Simulation summary

At the r²SCAN level, Fe3CoB4 (Pm) shows a net spin moment of 0.51 Bohr magnetons per atom.
At the PBE+U level, barium iron tantalate (P4/mmm, No. 123) shows a net spin moment of 0.50 Bohr magnetons per atom.
According to PBE+U, NaLiCrF5 (P-1, No. 2) has a net spin moment of 0.38 Bohr magnetons per atom.
At the GGA-PBEsol level, Cu2SeSO8 (Amm2, No. 38) ((001) in-plane biaxial strain of -3%) shows a net spin moment of 0.17 Bohr magnetons per atom.
At the r2SCAN+rVV10 level, NiVSbO6 (Cc) (remark: not the ground state) shows a net spin moment of 0.22 Bohr magnetons per atom.
Experiment gives Ni3Pt (Pm-3m) a saturation moment per atom of 0.38 μB (Cu3Au type (L1_2), ordered, annealed, ordered; extrapolated to 0 K). At the GGA-PBE level, L12 Ni3Pt (Pm-3m, No. 221) shows a net spin moment of 0.65 Bohr magnetons per atom.
At the RPBE level, CoMnO2 (R-3m, No. 166) shows a net spin moment of 0.50 Bohr magnetons per atom.
According to GGA-PBEsol, KCrP2O7 (C2) (on the lattice of KCrAs2O7) has a net spin moment of 0.27 Bohr magnetons per atom.
According to GGA-PBE, CoNi2Cu (P2/m, No. 10) (uniaxially strained by -2.4% along [010], zero transverse strain) has a net spin moment of 0.67 Bohr magnetons per atom.
At the LDA level, Co4AgCu3 (I4/mmm, No. 139) (uniaxially strained by +2.4% along [001], zero transverse strain) shows a net spin moment of 0.90 Bohr magnetons per atom.
At the PW91 level, CaTiCd4Sb4 (P2/m) (+2.4% uniaxial strain along [010]) shows a net spin moment of 0.17 Bohr magnetons per atom.
According to PBE+U, Li2NiCr3O8 (R-3m, No. 166) has a net spin moment of 0.57 Bohr magnetons per atom.
According to GGA-PBE, Pb2CrSe2Te (P3m1, No. 156) has a net spin moment of 0.53 Bohr magnetons per atom.
According to WC, TiTaO4 (Cmmm, No. 65) has a net spin moment of 0.11 Bohr magnetons per atom.
According to rVV10, cobalt thiophosphate (C2, No. 5) (remark: not the ground state; doubtful) has a net spin moment of 0.05 Bohr magnetons per atom.
At the GGA-PBEsol level, NiP2O6 (P-31m) (remark: not the ground state) shows a net spin moment of 0.22 Bohr magnetons per atom.
At the GGA-PBE level, MgFeO2 (R-3m) shows a net spin moment of 1.00 Bohr magnetons per atom.
According to GGA-PBEsol, TiOHCl (Pmm2, No. 25) ((001) in-plane biaxial strain of +1.6%, no out-of-plane cell relaxation) has a net spin moment of 0.31 Bohr magnetons per atom.
At the GGA-PBEsol level, Hf2NbVO8 (Cmm2, No. 35) shows a net spin moment of 0.17 Bohr magnetons per atom.
At the GGA-PBE level, ordered Mn2Ga0.5Al0.5C2 (C2/m, No. 12) (remark: not the ground state) shows a net spin moment of 0.93 Bohr magnetons per atom.
At the PBE+U level, glaserite-type K3ScV2O8 shows a net spin moment of 0.00 Bohr magnetons per atom.
At the PW91 level, a sheet of MnFeTe2 (-2% uniaxial strain in its plane, at right angles to a shortest lattice vector) shows a net spin moment of 0.95 Bohr magnetons per atom.
According to GGA-PBEsol, Cs2NaCoF6 (Fm-3m, No. 225) (uniaxially strained by -1.5% along [111], zero transverse strain) has a net spin moment of 0.40 Bohr magnetons per atom.
According to GGA-PBE, Fe5BSi2 (I4/mcm) has a net spin moment of 1.04 Bohr magnetons per atom.